Computed values

| crystal | theory | remark | upper bound on log10(k∞/s⁻¹) at 200 °C | upper bound on log10(k∞/s⁻¹) at 300 °C | upper bound on log10(k∞/s⁻¹) at 400 °C |
|---|---|---|---|---|---|
| gas-phase reaction WOF4(NH3) → WOF4 + NH3 | a collision-limit estimate on r2SCAN-D4//PBE0-D3(BJ) | not checked against measurements | 5.8 | 7.7 | 9.0 |
| gas-phase reaction HfH(OMe)3 → Hf(OMe)3 + H | a collision-limit estimate on PBE0-D3(BJ) | not checked against measurements | -18.0 | -11.8 | -7.5 |